r²SCAN+D3(BJ) predicts that C4Cl4S3 (P-1) (under 1 GPa) has a directionally averaged hole effective mass (harmonic mean) of 3.389 m_0.
GLLB-SC predicts that CSe2 (Pa-3) (at 2 GPa) has a directionally averaged hole effective mass (harmonic mean) of 0.904 m_0.